DFT results

amorphous InGaZnO4 (cooled at 3 K/ps), Zn atom (bonded to 4 O; 2.81 Å from the defect) at interstitial H (charge -1; as a hydroxyl; nearest metals Ga at 2.4 Å, Zn at 2.5 Å, Ga at 2.5 Å, Zn at 2.7 Å and Zn at 2.8 Å) / LAK on r2SCAN geometries (remark: such values missed their lab check; a learned potential made the glass; it may ionize in a larger cell; metals trap two of the electrons, and in HSE06 such forms are almost never as stable as charge +1; includes a lasting rearrangement of the glass) / nuclear quadrupole coupling constant C_Q of ⁶⁷Zn: -20.6 MHz